[PBEsol+D3(BJ)] H5As3O10 (P-1), sheet, 1 layer: calculated band gap = 3.4 eV